A surface Rh atom (bonded to 9 Rh, and to Cl of the adsorbate; level with the adsorbate-free surface's top heavy atom; one of 4 alike) beside intact adsorbed WCl5 on clean (111) surface of rhodium (adsorbate coverage of 1.01 per nm²) was studied in PBEsol ΔSCF on r²SCAN+rVV10 geometries (remark: its lab check passed, but had no case like this; includes a rearrangement of the slab; may be in another magnetic state; at best metastable, as a reacted form is lower), where its binding energy of the Rh 3d5/2 photoemission line (zero at the Fermi level, calibrated using one measured line) equals 306.82 eV and its XPS chemical shift of Rh 3d5/2 from the substrate component equals -0.40 eV.